Computed values

crystal  space group  system  functional  magnetization M [μ_B/atom]
orthorhombic Mn2FePtNi4  Pmm2, #25  -  GGA-PBE  1.3
orthorhombic CoMnAs2  Pmn2_1, #31  pressure: 16 GPa  GGA-PBE  0.2
trigonal MoVS2Se2  P3m1, #156  -2.4% biaxial strain parallel to (0001)  PBE+D3(BJ)  0.1
rhombohedral CaRu2ZrO6  R32, #155  -  GGA-PBEsol  0.2